Task: estimate the r2SCAN result for a Ga atom (bonded to 4 O; 3.62 Å from the defect) at an O vacancy holding two H (charge 0; as two H on metals; the missing O was bonded to 3 Ga; nearest metals Ga at 1.9 Å, Ga at 1.9 Å, Ga at 2.1 Å, Ga at 3.1 Å and Ga at 3.6 Å) in a-In-Ga-O (cation ratio In:Ga = 1:5) (remark: not checked against measurements; a learned potential made the glass; with the core hole its sign may differ).
Answer: Ga 1s XPS binding energy shift (initial-state approximation) referenced to the mean of all Ga sites in the defect-free film 0.13 eV and ΔE_B(Ga 1s, initial state) with respect to the same site in the defect-free cell -0.02 eV

Task: estimate the r2SCAN result for a Ga atom (bonded to 4 O; 3.77 Å from the defect) at an O vacancy holding one H (charge -1; as H on metal; the missing O was bonded to 3 Ga; nearest metals Ga at 1.4 Å, Ga at 1.7 Å, Ga at 2.1 Å, Ga at 3.1 Å and Ga at 3.5 Å) in amorphous Ga2O3 (remark: not checked against measurements; a learned potential made the glass; metals trap two of the electrons; without the cell's charged background, about 0.2 eV higher per unit of positive charge; with the core hole its sign may differ).
Answer: Ga 1s XPS binding energy shift (initial-state approximation) referenced to the mean of all Ga sites in the defect-free film 0.12 eV and ΔE_B(Ga 1s, initial state) with respect to the same site in the defect-free cell 0.20 eV

Q: What does r2SCAN give for a Ga atom (bonded to 4 O; 3.60 Å from the defect) (the lower in shift of 2 such) at an O vacancy holding one H (charge +1; as H on metal; the missing O was bonded to 1 Ga and 3 Zn; nearest metals Ga at 1.8 Å, Zn at 2.3 Å, Zn at 2.4 Å, Zn at 2.5 Å and Zn at 3.6 Å) in a-Ga-Zn-O (cation ratio Ga:Zn = 1:2) (remark: not checked against measurements; a learned potential made the glass; without the cell's charged background, about 0.2 eV higher per unit of positive charge; with the core hole its sign may differ)?
A: The Ga 1s XPS binding energy shift (initial-state approximation) referenced to the mean of all Ga sites in the defect-free film is 0.28 eV and the ΔE_B(Ga 1s, initial state) with respect to the same site in the defect-free cell is 0.04 eV.

Q: What does r2SCAN give for a Ga atom (bonded to 6 O; 3.31 Å from the defect) at interstitial H (charge -1; as a hydroxyl; nearest metals Ga at 2.4 Å, Zn at 2.4 Å, In at 2.5 Å, In at 2.8 Å and Ga at 3.3 Å) in InGaZnO4 (amorphous, quench rate = 3 K/ps) (remark: not checked against measurements; a learned potential made the glass; it may ionize in a larger cell; metals trap two of the electrons, and in HSE06 such forms are almost never as stable as charge +1; includes a lasting rearrangement of the glass; without the cell's charged background, about 0.2 eV higher per unit of positive charge; with the core hole its sign may differ)?
A: The Ga 1s XPS binding energy shift (initial-state approximation) referenced to the mean of all Ga sites in the defect-free film is -0.19 eV and the ΔE_B(Ga 1s, initial state) with respect to the same site in the defect-free cell is -0.24 eV.

Task: estimate the r2SCAN result for a Ga atom (bonded to 4 O; 3.27 Å from the defect) at an O vacancy holding two H (charge 0; as two H on metals; the missing O was bonded to 2 Ga and 1 Zn; nearest metals Ga at 1.8 Å, Zn at 2.0 Å, Zn at 3.0 Å, Zn at 3.1 Å and Ga at 3.2 Å) in a-Ga-Zn-O (cation ratio Ga:Zn = 1:1) (remark: not checked against measurements; a learned potential made the glass; includes a lasting rearrangement of the glass; with the core hole its sign may differ).
Answer: Ga 1s XPS binding energy shift (initial-state approximation) referenced to the mean of all Ga sites in the defect-free film -0.41 eV and ΔE_B(Ga 1s, initial state) with respect to the same site in the defect-free cell 0.02 eV

Q: What does r2SCAN give for a Ga atom (bonded to 5 O; 3.92 Å from the defect) at an O vacancy (charge 0; the missing O was bonded to 2 Ga and 1 Zn; nearest metals Ga at 1.6 Å, Ga at 1.7 Å, Zn at 2.7 Å, Ga at 3.4 Å and Zn at 3.5 Å) in amorphous multicomponent oxide with In, Ga and Zn cations in a mole ratio of 2:3:1 (remark: not checked against measurements; a learned potential made the glass; with the core hole its sign may differ)?
A: The Ga 1s XPS binding energy shift (initial-state approximation) referenced to the mean of all Ga sites in the defect-free film is -0.48 eV and the ΔE_B(Ga 1s, initial state) with respect to the same site in the defect-free cell is -0.02 eV.

Q: What does r2SCAN give for a Ga atom (neighbours O at 1.94, 1.95, 1.98, 1.98 and 1.99 Å; H at 1.83 Å; nearest metal In at 2.86 Å; 1.83 Å from the defect) at an O vacancy holding one H (charge +1; as H on metal; the missing O was bonded to 2 In and 1 Ga; nearest metals In at 1.9 Å, Ga at 2.0 Å, In at 2.5 Å, In at 3.4 Å and In at 3.4 Å) in a-In-Ga-O (cation ratio In:Ga = 2:1) (remark: not checked against measurements; a learned potential made the glass; without the cell's charged background, about 0.2 eV higher per unit of positive charge; with the core hole its sign may differ)?
A: The Ga 1s XPS binding energy shift (initial-state approximation) referenced to the mean of all Ga sites in the defect-free film is -0.19 eV and the ΔE_B(Ga 1s, initial state) with respect to the same site in the defect-free cell is 0.51 eV.

Q: What does r2SCAN give for a Ga atom (bonded to 4 O and 1 H; to 5 O without the defect; 1.74 Å from the defect) at an O vacancy holding one H (charge +1; as H on metal; the missing O was bonded to 3 Ga; nearest metals Ga at 1.7 Å, Ga at 1.9 Å, Ga at 2.2 Å, In at 3.2 Å and Ga at 3.7 Å) in a-In-Ga-O (cation ratio In:Ga = 1:2) (remark: not checked against measurements; a learned potential made the glass; includes a lasting rearrangement of the glass; without the cell's charged background, about 0.2 eV higher per unit of positive charge; with the core hole its sign may differ)?
A: The Ga 1s XPS binding energy shift (initial-state approximation) referenced to the mean of all Ga sites in the defect-free film is 0.64 eV and the ΔE_B(Ga 1s, initial state) with respect to the same site in the defect-free cell is 0.55 eV.

Task: estimate the r2SCAN result for a Ga atom (bonded to 4 O; 2.39 Å from the defect) at interstitial H (charge -1; as H on metal; nearest metals Zn at 1.6 Å, Ga at 1.8 Å, Ga at 2.4 Å, Ga at 2.8 Å and Ga at 2.9 Å) in amorphous multicomponent oxide with In, Ga and Zn cations in a mole ratio of 1:4:1 (remark: not checked against measurements; a learned potential made the glass; usually not the lowest form at this charge; includes a lasting rearrangement of the glass; without the cell's charged background, about 0.2 eV higher per unit of positive charge; with the core hole its sign may differ).
Answer: Ga 1s XPS binding energy shift (initial-state approximation) referenced to the mean of all Ga sites in the defect-free film 0.09 eV and ΔE_B(Ga 1s, initial state) with respect to the same site in the defect-free cell -0.06 eV

Q: What does r2SCAN give for a Ga atom (bonded to 4 O; 3.39 Å from the defect) at interstitial H (charge +1; as a hydroxyl; nearest metals In at 2.6 Å, In at 2.7 Å, In at 2.7 Å, Zn at 2.9 Å and Ga at 2.9 Å) in amorphous multicomponent oxide with In, Ga and Zn cations in a mole ratio of 5:1:6 (remark: not checked against measurements; a learned potential made the glass; includes a lasting rearrangement of the glass; without the cell's charged background, about 0.2 eV higher per unit of positive charge; with the core hole its sign may differ)?
A: The Ga 1s XPS binding energy shift (initial-state approximation) referenced to the mean of all Ga sites in the defect-free film is -0.20 eV and the ΔE_B(Ga 1s, initial state) with respect to the same site in the defect-free cell is -0.24 eV.

Q: What does r2SCAN give for a Ga atom (bonded to 4 O; 3.88 Å from the defect) at interstitial H (charge -1; as H on metal; nearest metals Ga at 1.6 Å, Zn at 1.9 Å, Ga at 3.0 Å, Ga at 3.3 Å and Ga at 3.6 Å) in a-Ga-Zn-O (cation ratio Ga:Zn = 2:1) (remark: not checked against measurements; a learned potential made the glass; usually not the lowest form at this charge; includes a lasting rearrangement of the glass; without the cell's charged background, about 0.2 eV higher per unit of positive charge; with the core hole its sign may differ)?
A: The Ga 1s XPS binding energy shift (initial-state approximation) referenced to the mean of all Ga sites in the defect-free film is 0.35 eV and the ΔE_B(Ga 1s, initial state) with respect to the same site in the defect-free cell is 0.14 eV.

Task: estimate the r2SCAN result for a Ga atom (with a share of the trapped electrons; neighbours O at 1.89, 1.94 and 2.01 Å; nearest metal Zn at 2.47 Å; 1.8 Å from the defect) at an O vacancy holding one H (charge -1; as H on metal; the missing O was bonded to 1 In, 1 Ga and 1 Zn; nearest metals Zn at 1.5 Å, Ga at 1.8 Å, In at 2.0 Å, Ga at 2.7 Å and Zn at 3.5 Å) in amorphous In-Ga-Zn oxide (In:Ga:Zn = 2:1:1) (remark: not checked against measurements; a learned potential made the glass; the structure isn't a minimum in HSE06; it may ionize in a larger cell; metals trap two of the electrons, and in HSE06 such forms are almost never as stable as charge +1; without the cell's charged background, about 0.2 eV higher per unit of positive charge; with the core hole its sign may differ).
Answer: Ga 1s XPS binding energy shift (initial-state approximation) referenced to the mean of all Ga sites in the defect-free film 0.34 eV and ΔE_B(Ga 1s, initial state) with respect to the same site in the defect-free cell 0.17 eV

Task: estimate the r2SCAN result for a Ga atom (bonded to 5 O; to 4 O without the defect; 3.58 Å from the defect) at an O vacancy (charge +2; the missing O was bonded to 2 Ga and 1 Zn; nearest metals Ga at 2.0 Å, Ga at 2.1 Å, Zn at 2.5 Å, Ga at 3.6 Å and Zn at 3.7 Å) in a-Ga-Zn-O (cation ratio Ga:Zn = 5:1) (remark: not checked against measurements; a learned potential made the glass; without the cell's charged background, about 0.2 eV higher per unit of positive charge; with the core hole its sign may differ).
Answer: Ga 1s XPS binding energy shift (initial-state approximation) referenced to the mean of all Ga sites in the defect-free film 0.65 eV and ΔE_B(Ga 1s, initial state) with respect to the same site in the defect-free cell 0.27 eV

Q: What does r2SCAN give for a Ga atom (with a share of the trapped electrons; neighbours O at 1.94, 1.94 and 2.08 Å; nearest metal Ga at 2.37 Å; 0.96 Å from the defect) at an O vacancy (charge 0; the missing O was bonded to 2 Ga and 1 Zn; nearest metals Ga at 1.0 Å, Ga at 2.0 Å, Zn at 2.4 Å, Zn at 3.1 Å and Zn at 3.6 Å) in amorphous multicomponent oxide with In, Ga and Zn cations in a mole ratio of 1:3:6 (remark: not checked against measurements; a learned potential made the glass; with the core hole its sign may differ)?
A: The Ga 1s XPS binding energy shift (initial-state approximation) referenced to the mean of all Ga sites in the defect-free film is 0.49 eV and the ΔE_B(Ga 1s, initial state) with respect to the same site in the defect-free cell is 0.41 eV.

Task: estimate the r2SCAN result for a Ga atom (with a share of the trapped electrons; neighbours O at 1.86, 1.98 and 1.99 Å; nearest metal Zn at 2.36 Å; 3.17 Å from the defect) at interstitial H (charge -1; as a hydroxyl; nearest metals Zn at 2.2 Å, Ga at 2.2 Å, In at 2.7 Å, Zn at 2.8 Å and Ga at 3.1 Å) in amorphous multicomponent oxide with In, Ga and Zn cations in a mole ratio of 1:2:1 (remark: not checked against measurements; a learned potential made the glass; metals trap two of the electrons, and in HSE06 such forms are almost never as stable as charge +1; without the cell's charged background, about 0.2 eV higher per unit of positive charge; with the core hole its sign may differ).
Answer: Ga 1s XPS binding energy shift (initial-state approximation) referenced to the mean of all Ga sites in the defect-free film -0.19 eV and ΔE_B(Ga 1s, initial state) with respect to the same site in the defect-free cell -0.37 eV

Task: estimate the r2SCAN result for a Ga atom (bonded to 5 O; 3.78 Å from the defect) at interstitial H (charge +1; as a hydroxyl; nearest metals Ga at 2.4 Å, Zn at 2.6 Å, Zn at 2.7 Å, In at 2.7 Å and Ga at 3.0 Å) in amorphous multicomponent oxide with In, Ga and Zn cations in a mole ratio of 2:1:3 (remark: not checked against measurements; a learned potential made the glass; without the cell's charged background, about 0.2 eV higher per unit of positive charge; with the core hole its sign may differ).
Answer: Ga 1s XPS binding energy shift (initial-state approximation) referenced to the mean of all Ga sites in the defect-free film -0.15 eV and ΔE_B(Ga 1s, initial state) with respect to the same site in the defect-free cell -0.04 eV